CsInSe (space group P4/nmm, #129) | SCAN | lowest photon energy hν with α ≥ 10 μm⁻¹: 2.237 eV | R(589 nm): 27.21 % | refractive index n (λ = 589 nm): 3.112 | 589 nm extinction coefficient: 0.439 | refractive index n (λ = 193 nm): 1.161 | 193 nm extinction coefficient: 1.062
MgGa2GeO6 (space group R3, #146) | PBEsol | lowest photon energy hν with α ≥ 10 μm⁻¹: 4.341 eV | R(589 nm): 12.29 % | refractive index n (λ = 589 nm): 2.080 | 589 nm extinction coefficient: 0.000 | refractive index n (λ = 193 nm): 2.443 | 193 nm extinction coefficient: 0.531
Ba3CdO4 (space group Amm2, #38), on the lattice of Ba3PbO4 | HSE06 | lowest photon energy hν with α ≥ 10 μm⁻¹: 3.489 eV | R(589 nm): 12.37 % | refractive index n (λ = 589 nm): 2.084 | 589 nm extinction coefficient: 0.027 | refractive index n (λ = 193 nm): 2.124 | 193 nm extinction coefficient: 0.315
La2MoO6 (space group I-42m, #121), at 12 GPa | EV93 | lowest photon energy hν with α ≥ 10 μm⁻¹: 4.256 eV | R(589 nm): 14.70 % | refractive index n (λ = 589 nm): 2.244 | 589 nm extinction coefficient: 0.000 | refractive index n (λ = 193 nm): 2.361 | 193 nm extinction coefficient: 1.213
Cd4Hf3SnO12 (space group P-1, #2), +3% uniaxial strain along [001], other dimensions held | HSE06 | lowest photon energy hν with α ≥ 10 μm⁻¹: 4.757 eV | R(589 nm): 12.12 % | refractive index n (λ = 589 nm): 2.068 | 589 nm extinction coefficient: 0.000 | refractive index n (λ = 193 nm): 2.566 | 193 nm extinction coefficient: 0.498
ordered Mg0.5Zn0.5Ga2O4 (space group Amm2, #38), on the lattice of MgZnAl4O8 | PBEsol | lowest photon energy hν with α ≥ 10 μm⁻¹: 4.804 eV | R(589 nm): 12.38 % | refractive index n (λ = 589 nm): 2.086 | 589 nm extinction coefficient: 0.000 | refractive index n (λ = 193 nm): 2.440 | 193 nm extinction coefficient: 0.376 [experimental value: unstrained Mg0.5Zn0.5Ga2O4 (alloy, spinel, Fd-3m): refractive index = 2.013 (single crystal, at 300 nm, ellipsometry)]
KNbO3 (space group Pm-3m, #221) | HISS | lowest photon energy hν with α ≥ 10 μm⁻¹: 4.432 eV | R(589 nm): 14.62 % | refractive index n (λ = 589 nm): 2.238 | 589 nm extinction coefficient: 0.000 | refractive index n (λ = 193 nm): 2.357 | 193 nm extinction coefficient: 1.331 [experimental value: KNbO3 (Amm2): refractive index = 2.3]
Pd3ZnO6 (space group Cmmm, #65), -1.5% uniaxial strain along [010] | PBEsol | lowest photon energy hν with α ≥ 10 μm⁻¹: 1.324 eV | R(589 nm): 47.38 % | refractive index n (λ = 589 nm): 3.783 | 589 nm extinction coefficient: 2.425 | refractive index n (λ = 193 nm): 1.414 | 193 nm extinction coefficient: 1.635
ordered Mg0.5Cd0.5Se0.25Te0.75 (space group Amm2, #38) | HSE06 | lowest photon energy hν with α ≥ 10 μm⁻¹: 3.285 eV | R(589 nm): 20.78 % | refractive index n (λ = 589 nm): 2.675 | 589 nm extinction coefficient: 0.021 | refractive index n (λ = 193 nm): 2.115 | 193 nm extinction coefficient: 1.858
Sb2SO6 (space group Ccce, #68) | SCAN | lowest photon energy hν with α ≥ 10 μm⁻¹: 3.354 eV | R(589 nm): 18.11 % | refractive index n (λ = 589 nm): 2.482 | 589 nm extinction coefficient: 0.002 | refractive index n (λ = 193 nm): 2.200 | 193 nm extinction coefficient: 1.495
MgTe (space group F-43m, #216), -1.5% uniaxial strain along [111] | r2SCAN | lowest photon energy hν with α ≥ 10 μm⁻¹: 4.080 eV | R(589 nm): 17.46 % | refractive index n (λ = 589 nm): 2.436 | 589 nm extinction coefficient: 0.000 | refractive index n (λ = 193 nm): 2.249 | 193 nm extinction coefficient: 2.122
Y2SiCrO8 (space group I-4, #82), at 6 GPa | PBEsol | lowest photon energy hν with α ≥ 10 μm⁻¹: 2.031 eV | R(589 nm): 23.27 % | refractive index n (λ = 589 nm): 2.739 | 589 nm extinction coefficient: 0.545 | refractive index n (λ = 193 nm): 2.361 | 193 nm extinction coefficient: 0.681
InO (space group P4_12_12, #92) | DD-RSH-CAM | lowest photon energy hν with α ≥ 10 μm⁻¹: 4.471 eV | R(589 nm): 10.59 % | refractive index n (λ = 589 nm): 1.965 | 589 nm extinction coefficient: 0.000 | refractive index n (λ = 193 nm): 1.771 | 193 nm extinction coefficient: 0.983
AgGaOS (space group P21/c) | GW (G₀W₀@r²SCAN) | lowest photon energy hν with α ≥ 10 μm⁻¹: 3.711 eV | R(589 nm): 18.25 % | refractive index n (λ = 589 nm): 2.492 | 589 nm extinction coefficient: 0.014 | refractive index n (λ = 193 nm): 2.402 | 193 nm extinction coefficient: 1.506
CsAgCdSe2 (space group I-4m2), on the lattice of CsAgCdTe2 | rev-vdW-DF2 | lowest photon energy hν with α ≥ 10 μm⁻¹: 2.457 eV | R(589 nm): 21.57 % | refractive index n (λ = 589 nm): 2.666 | 589 nm extinction coefficient: 0.397 | refractive index n (λ = 193 nm): 1.159 | 193 nm extinction coefficient: 1.785
POCl3 (space group Pmn21), at 1.5 GPa | evGW@r²SCAN | lowest photon energy hν with α ≥ 10 μm⁻¹: 9.464 eV | R(589 nm): 4.864 % | refractive index n (λ = 589 nm): 1.566 | 589 nm extinction coefficient: 0.000 | refractive index n (λ = 193 nm): 1.669 | 193 nm extinction coefficient: 0.000